[r2SCAN] TaNi3Zn2 (P4/mmm, #123): abs. cross section per particle volume (small sphere in water, 400–700 nm) = 19 μm²/μm³, abs. cross section per particle volume (small sphere in water, 700–1350 nm) = 4.9 μm²/μm³
[r2SCAN] HfNbSn (P4/nmm, #129): density of states at the Fermi energy including spin-orbit interaction = 0.43 per eV per atom